{"compound": "CdS", "space_group": "R3m", "system": "+1.5% biaxial strain in the (0001) plane", "method": "DFT-PBEsol", "lowest optical phonon at the zone centre (negative if imaginary) [cm⁻¹]": 30.39}